HISS predicts that N on O's site next to N on O's site in monoclinic HfO2 in P21/c (on the O site with 4 Hf neighbours at a mean 2.20 Å and the O site with 4 Hf neighbours at a mean 2.20 Å, net spin 1 μB at charge -1 and 0 μB at charge -2, in a metastable form at charge -2) (remark: one charge is never the lowest (negative U); the pair isn't bound at some charges) has a mass-weighted lattice relaxation ΔQ between the -1 and -2 charge states of 2.94 amu^½ Å and a largest single-atom relaxation between charge states -1 and -2 of 0.12 Å.

hybrid DFT (HSE06) gives V_C near the interface of SiO₂ on the 4H polytype of SiC, (1-100) face (at a depth of 2.0 Å in the 4H-SiC from interface 1, site bound to 4 Si) (remark: one site in one model; this method missed its lab check; includes rebonding) a 1D configuration coordinate offset ΔQ, charge states 0/-2 of 6.7 amu^½ Å.

DD-r²SCAN predicts that Re on Al's site in α-Al2O3 in R-3c (net spin 3 μB at charge +1 and 2 μB at charge 0) has a mass-weighted lattice relaxation ΔQ between the +1 and 0 charge states of 0.99 amu^½ Å and a largest single-atom relaxation between charge states +1 and 0 of 0.08 Å.

DD-r²SCAN predicts that rhenium on the indium site in bixbyite In₂O₃ (In sublattice position coordinated by 6 O atoms, mean separation 2.18 Å, total spin magnetization 2 μB (charge state +2), 3 μB (charge state +1), metastable state of the +2 defect) has a mass-weighted lattice relaxation ΔQ between the +2 and +1 charge states of 1.69 amu^½ Å and a largest single-atom relaxation between charge states +2 and +1 of 0.13 Å.

HISS gives sulfur on a lattice site in diamond (C) (total magnetic moment 0 μB for q = +2 and 1 μB for q = +1) a mass-weighted lattice relaxation ΔQ between the +2 and +1 charge states of 0.97 amu^½ Å and a largest single-atom relaxation between charge states +2 and +1 of 0.15 Å.

HISS gives an arsenic monovacancy neighboring nitrogen on the arsenic site in zinc blende GaAs in F-43m (total magnetic moment 1 μB for q = 0 and 0 μB for q = -1, metastable configuration at q = 0) (remark: one charge is never the lowest (negative U)) a mass-weighted lattice relaxation ΔQ between the 0 and -1 charge states of 10.46 amu^½ Å and a largest single-atom relaxation between charge states 0 and -1 of 0.95 Å.

DD-r²SCAN predicts that an oxygen interstitial neighboring interstitial carbon in 4H-SiC in P6₃mc (total magnetic moment 1 μB for q = -1 and 0 μB for q = -2) has a mass-weighted lattice relaxation ΔQ between the -1 and -2 charge states of 2.92 amu^½ Å and a largest single-atom relaxation between charge states -1 and -2 of 0.45 Å.

hybrid DFT (HSE06) predicts that gold on the gallium site in beta-Ga₂O₃ in C2/m (Ga site in a shell of 6 O, mean radius 2.00 Å, charge states +1 and 0 with net moments of 1 μB and 0 μB respectively) has a mass-weighted lattice relaxation ΔQ between the +1 and 0 charge states of 2.40 amu^½ Å and a largest single-atom relaxation between charge states +1 and 0 of 0.30 Å.

HISS predicts that silver on the zirconium site in m-ZrO₂ (total magnetic moment 1 μB for q = -2 and 0 μB for q = -3) has a mass-weighted lattice relaxation ΔQ between the -2 and -3 charge states of 4.63 amu^½ Å and a largest single-atom relaxation between charge states -2 and -3 of 0.41 Å.

hybrid DFT (HSE06) predicts that an aluminum monovacancy neighboring magnesium on the aluminum site in wurtzite AlN in P6₃mc (total magnetic moment 2 μB for q = -2 and 1 μB for q = -3) (remark: the pair isn't bound at some charges) has a mass-weighted lattice relaxation ΔQ between the -2 and -3 charge states of 1.22 amu^½ Å and a largest single-atom relaxation between charge states -2 and -3 of 0.13 Å.

DFT (r2SCAN) predicts that a fluorine interstitial neighboring lithium on the gallium site in wurtzite GaN in P6₃mc (total magnetic moment 1 μB for q = 0 and 0 μB for q = -1) (remark: the same atoms are lower as another defect) has a mass-weighted lattice relaxation ΔQ between the 0 and -1 charge states of 1.71 amu^½ Å and a largest single-atom relaxation between charge states 0 and -1 of 0.18 Å.

HISS predicts that platinum on a lattice site neighboring bismuth on a lattice site in c-Si (total magnetic moment 1 μB for q = 0 and 0 μB for q = -1, metastable configuration at q = -1) (remark: the spin is unsure) has a mass-weighted lattice relaxation ΔQ between the 0 and -1 charge states of 1.27 amu^½ Å and a largest single-atom relaxation between charge states 0 and -1 of 0.08 Å.

hybrid DFT (HSE06) predicts that a zirconium monovacancy in zircon-type ZrSiO₄ (total magnetic moment 1 μB for q = +1 and 0 μB for q = 0) has a mass-weighted lattice relaxation ΔQ between the +1 and 0 charge states of 2.17 amu^½ Å and a largest single-atom relaxation between charge states +1 and 0 of 0.18 Å.

DFT (r2SCAN) predicts that carbon on the oxygen site in rock salt MgO (total magnetic moment 1 μB for q = +3 and 2 μB for q = +2, metastable configuration at q = +3) (remark: it has rearranged away from the named sites; one charge is never the lowest (negative U)) has a mass-weighted lattice relaxation ΔQ between the +3 and +2 charge states of 5.23 amu^½ Å and a largest single-atom relaxation between charge states +3 and +2 of 0.99 Å.

HISS predicts that silicon on the nitrogen site neighboring magnesium on the silicon site in beta-Si₃N₄ (N sublattice position coordinated by 3 Si atoms, mean separation 1.73 Å, total spin magnetization 1 μB (charge state +2), 0 μB (charge state +1), metastable state of the +2 defect) has a mass-weighted lattice relaxation ΔQ between the +2 and +1 charge states of 1.75 amu^½ Å and a largest single-atom relaxation between charge states +2 and +1 of 0.23 Å.

HISS predicts that nickel on the titanium site in rutile TiO₂ in P4₂/mnm (total magnetic moment 0 μB for q = 0 and 1 μB for q = -1) (remark: the same atoms are lower as another defect; the spin is unsure; depends on the cell's size) has a mass-weighted lattice relaxation ΔQ between the 0 and -1 charge states of 2.27 amu^½ Å and a largest single-atom relaxation between charge states 0 and -1 of 0.17 Å.

DD-r²SCAN predicts that Al on Hf's site in HfZrO4 in Pc (net spin 2 μB at charge +1 and 1 μB at charge 0) (remark: the same atoms are lower as another defect) has a mass-weighted lattice relaxation ΔQ between the +1 and 0 charge states of 3.96 amu^½ Å and a largest single-atom relaxation between charge states +1 and 0 of 0.42 Å.

DFT (r2SCAN) predicts that chromium on the zinc site in zinc blende ZnS in F-43m (total magnetic moment 3 μB for q = +1 and 4 μB for q = 0) has a mass-weighted lattice relaxation ΔQ between the +1 and 0 charge states of 2.44 amu^½ Å and a largest single-atom relaxation between charge states +1 and 0 of 0.17 Å.

hybrid DFT (HSE06) predicts that missing O atom near the interface of a SiO₂ film on Si(001) (3.1 Å from interface 2 in a-SiO₂, coordinated by 2 Si) (remark: one site in one model; one charge is only metastable; its rebonding leaves an atom further out short of a bond; the defect moves or rebonds away from this site; this method missed its lab check; includes rebonding) has a 1D configuration coordinate offset ΔQ, charge states 0/-2 of 12.5 amu^½ Å.

HISS predicts that W on In's site next to a vacancy of Zn in InGaZnO4 in P2/m (with its cations ordered, on the In site with 6 O neighbours at a mean 2.19 Å, net spin 0 μB at charge +1 and 1 μB at charge 0) has a mass-weighted lattice relaxation ΔQ between the +1 and 0 charge states of 2.58 amu^½ Å and a largest single-atom relaxation between charge states +1 and 0 of 0.25 Å.

hybrid DFT (HSE06) gives Zn on Hf's site near the interface of amorphous HfO2 on amorphous InGa3Zn2O8 (1.0 Å into the amorphous HfO2 from interface 1, at a site bonded to 5 O) (remark: one site in one model; involves a charge at which the stack's own anions bond to each other; not converged with the cell's size; this method missed its lab check; includes rebonding) a 1D configuration coordinate offset ΔQ, charge states 0/-2 of 14.8 amu^½ Å.

DD-r²SCAN gives Ni on Y's site in cubic Y2O3 in Ia-3 (on the Y site with 6 O neighbours at a mean 2.28 Å, net spin 1 μB at charge 0 and 2 μB at charge -1) a mass-weighted lattice relaxation ΔQ between the 0 and -1 charge states of 2.57 amu^½ Å and a largest single-atom relaxation between charge states 0 and -1 of 0.24 Å.

hybrid DFT (HSE06) gives a near-interface O vacancy at SiO₂ on fully relaxed Si₀.₂₅Ge₀.₇₅(001) (1.6 Å from interface 2 in a-SiO₂, coordinated by 2 Si) (remark: one site in one model; one charge is only metastable; this method missed its lab check; includes rebonding) a 1D configuration coordinate offset ΔQ, charge states +2/0 of 18.3 amu^½ Å.

hybrid DFT (HSE06) gives interstitial O atom in the vicinity of the a-ZrO₂/a-Al₂O₃ interface (interface 2, 1.2 Å into a-Al₂O₃, bonds to 1 Al + 1 O + 1 Zr (q = 0) and to 2 Al + 1 Zr (q = -2)) (remark: one site in one model; a metastable level; this method missed its lab check; includes rebonding) a 1D configuration coordinate offset ΔQ, charge states 0/-1 of 8.8 amu^½ Å.